Computed values

According to DFT-r2SCAN, ScCuSi2 in Cmcm has a free-carrier plasma frequency of 3.29 eV, a Fermi velocity vF (rms) of 5.80 ×10⁵ m/s, a figure of merit ρ0λ of 28.3 ×10⁻¹⁶ Ω m², a smallest intraband plasma frequency of 2.13 eV, a max. plasma freq. of 4.42 eV and an electrical resistivity times electron mean free path (ρ·λ) for transport along the best axis of 16.6 ×10⁻¹⁶ Ω m².